When the reaction Si-C + H2 → Si-H + H-C of one molecule with one Si-C bond in amorphous SiOCN with 11 at.% H (Si₄₀O₄₀N₁₈C₁₀H₁₄ model) (attack on one representative Si center with 1 O, 2 N and 1 C neighbors, breaking its 1.84 Å bond to C with 2 H and 2 Si neighbors at 106°, 113° and 114° to that bond) is calculated with r2SCAN+rVV10 (remark: the glass is a bond-switching model; other bonds change too), the zero-point correction to ETS, with the free gas and the empty glass as reference is 0.19 eV.
We ran DFT-r2SCAN on Br trapped at a vacancy of Cu in CuAl₂ (space group I4/mcm, no. 140) (remark: not checked against measurements; the small cell strains the interstitial, raising its energy) and found that its log10 of the vacancy concentration per host atom required to trap 50% of the Br at 100 °C is -17.6, its log10 of the vacancy concentration per host atom required to trap 50% of the Br at 400 °C is -10.5 and its log10 of the vacancy concentration per host atom required to trap 50% of the Br at 800 °C is -7.3.
We ran DFT-HSE06 on nitrogen vacancy near the SiO₂/GaN(1-100) interface (at a depth of 0.6 Å in the GaN from interface 2, with 3 Ga + 1 Si as nearest neighbors) (remark: one site in one model; a metastable level; the defect moves or rebonds away from this site; this method missed its lab check) and found that its (0/-1) charge transition level above the a-SiO₂ VBM is 4.29 eV and its conduction band minimum of amorphous SiO₂ minus the (0/-1) charge transition level is 3.18 eV.
When t-ZrO₂:Mn (P42/nmc) with 9.38% Mn on the cation sublattice and 4.69% charge-compensating V_O on the O sublattice (zero external stress, random alloy modelled by one Zr₂₉Mn₃O₆₁ SQS) is calculated with r2SCAN+rVV10 (remark: not checked against measurements; an electronic state is unsure), the bulk modulus (Voigt–Reuss–Hill average) is 192 GPa and the GH is 72 GPa.
When the band of the bend of SiH bonded to three Si (8 modes per cell) at the reacting site after the step Si-H* + Hf(NEtMe)4 → Si-Hf(NEtMe)3* + HNEtMe on hydrogen-terminated silicon (111) with one hydrogen atom on every surface atom (computational cell 1.2 nm² in area) is calculated with DFT-PBEsol (remark: not checked against measurements; the product may have lower forms; rough, from few k-points), the integrated IR absorption intensity per cell, summed over both in-plane polarisations is 2500 km/mol.
When an O atom (bonded to 1 In, 1 Ga and 1 Zn; 2.71 Å from the defect) at an O vacancy (charge 0; the missing O was bonded to 1 In, 1 Ga and 1 Zn; nearest metals Ga at 1.7 Å, In at 1.8 Å, Zn at 2.5 Å, Zn at 3.3 Å and Zn at 3.5 Å) in amorphous oxide with a metal composition of In:Ga:Zn = 1:3:6 is calculated with HSE06 on r2SCAN geometries (remark: such values missed their lab check; a learned potential made the glass), the nuclear quadrupole coupling constant C_Q of ¹⁷O is 4.03 MHz.
We ran DFT-r2SCAN on N on O's site in amorphous InGaZnO4 (charge -1, as a nitride ion, with N bonded to Ga at 1.88 Å, Ga at 1.90 Å, Zn at 1.96 Å, In at 2.22 Å) (remark: a learned potential made the glass) and found that its ω_max of the defect (harmonic, host fixed) is 782 cm⁻¹ and its QTAIM charge of that N atom is -1.58 e.
We ran rev-vdW-DF2 with HSE06 band edges on a Ni-on-Ga substitution in GaN (Δμi = 0 for all elements, relative to the elemental phases) (remark: not checked against measurements) and found that its ΔHf (EF = E_VBM + Eg/2) is 3.16 eV and its most stable charge state with the Fermi level at midgap is 0.00 e.
When the gas-phase reaction [In(SiMe3)3]2 → 2 In(SiMe3)3 is calculated with r2SCAN-D4//PBE0-D3(BJ) (remark: not checked against measurements), the dissociation enthalpy at 298 K is 102.3 kJ mol⁻¹.
When a surface Pd atom (bonded to 9 Pd, and to O of the adsorbate; 0.1 Å above the adsorbate-free surface's top heavy atom) beside the adsorbed product of the step MoO2Cl2 → MoO2Cl* + Cl* on uncovered (111) face of palladium (surface concentration Γ = 0.95 nm⁻²) is calculated with PBEsol ΔSCF on r2SCAN+rVV10 geometries (remark: its lab check passed, but had no case like this; the product may have lower forms), the Pd 3d5/2 BE (vs. EF, one-point calibration to experiment) is 335.03 eV and the Pd 3d5/2 binding energy shift relative to the substrate peak is -0.05 eV.
We ran rev-vdW-DF2 on the band of the bend of OH bonded to two Al and Hf (mixed with the symmetric Hf-O stretch of O bonded to two Al and Hf; the 2nd highest in wavenumber of 3 such; 2 modes per cell) at the reacting site after the step O-H* + O-HfCl3* → (O)2HfCl2* + HCl (earlier: HfCl4 binds at O-H and loses Cl as HCl) on hydroxylated α-Al₂O₃(0001) (15.3 bridging OH/nm²) (computational cell 1.4 nm² in area) (remark: not checked against measurements; the product may have lower forms) and found that its IIR per cell (E ⊥ surface) is 40 km/mol.
We ran PBEsol ΔSCF on r2SCAN+rVV10 geometries on a P atom (bonded to 3 H, and to Al of the surface) of intact adsorbed PH3 on bare (10-10) face of AlN (surface concentration Γ = 1.08 nm⁻²) (remark: not checked against measurements) and found that its shift in P 2p3/2 core ionisation energy relative to phosphorus attached to 3 H in PH₃ gas is -0.43 eV.
When an additional Cl atom in a-Ti₃₅Si₂₂N₄₃ (averaged over supercells, no ZPE correction) is calculated with RPBE on rescaled r2SCAN geometries (remark: not checked against measurements; the chain of hops may not join up in DFT; for H in metallic glasses such barriers are mostly above the measured ones; a learned potential made the glass), the activation energy of permeability (per atom, from Cl₂ gas) is 2.53 eV.
When surface decomposition of CH₃CC* to CH₂CC* + H* on the Si termination of NiSi₂(111) is calculated with optB88-vdW//rev-vdW-DF2 (remark: the same calculation in rev-vdW-DF2 missed its lab check), the activation energy from the adsorbed reactant is 1.23 eV.
We ran harmonic transition-state theory on r2SCAN+rVV10//rev-vdW-DF2 on surface decomposition of SiF₂I* to SiF₂* + I* on the Si termination of Mo₃Si(110) (remark: the same calculation in rev-vdW-DF2 missed its lab check on barriers) and found that its decadic logarithm of the forward rate coefficient in s⁻¹ at 200 °C is 9.7, its decadic logarithm of the forward rate coefficient in s⁻¹ at 300 °C is 10.2, its decadic logarithm of the forward rate coefficient in s⁻¹ at 400 °C is 10.6 and its log10 of the backward rate constant in site⁻¹ s⁻¹ at 300 °C and unit coverages is 11.5.
We ran B3LYP-D4/C-PCM with no outer waters on [Ru(C₃H₆NO₃)(H₂O)₄]2+ in water (octahedral, doublet, ligand bound by 1 amine N and 1 carboxyl O, protonated at alcohol O; ligand, in any protonation state: L-serinate) and found that its harmonic wavenumber of the highest-frequency mode is 3794 cm⁻¹.